With MACE-MPA-0 (machine-learned potential), we obtain for Cd2 P4 Si1 Sn1 (I-42m) (lattice fixed to that of Cd2SnSiAs4) a lowest optical phonon frequency at Γ (imaginary shown as negative) of 55.37 cm^-1. Calculations on Ta2Se (P4/nmm) with rVV10 (remark: without LO-TO splitting) yield an ω_max(Γ) of 203 cm^-1. With DFT-r2SCAN, we obtain for magnesium yttrium zirconium nitride (MgY2ZrN4) (I-42m) a reciprocal of the direction-averaged inverse hole effective mass of 1.456 m_0. Calculations on barium strontium lutetium selenide (BaSrLu2Se6) (Cm) with DFT-r2SCAN yield a density ρ of 5.540 g/cc, an average nearest-neighbor distance ⟨dNN⟩ of 2.732 angstrom, a lattice parameter a of 14.94 angstrom, a unit-cell parameter b of 5.539 angstrom, a lattice constant c of 7.892 angstrom and a conventional unit cell angle β of 105.7 deg. Calculations on Al5 N2 P3 (R3m) (-1.6% uniaxial strain parallel to [11-20]) with DFT-PBEsol yield a computed band-gap energy of 0.00 eV. With PET-MAD-S 1.6 (machine-learned potential), we obtain for barium hafnium vanadium oxide (BaHfV2O8) (P-3m1) (+1% equibiaxial strain in (10-10)) an average volume per atom of 16.8 A^3/atom. With DFT-PBEsol, we obtain for Cd1 Hg1 S1 Te1 (Pmm2) (+1.6% equibiaxial strain in (001)) an average volume per atom of 29.5 A^3/atom. As measured, unstrained PtSi (B31, Pnma) has a band gap of 0 eV (a metal, no gap). Calculations on orthorhombic PtSi (Pnma) (+1.5% equibiaxial strain in (100)) with DFT (LDA) yield a computed band-gap energy of 0.00 eV.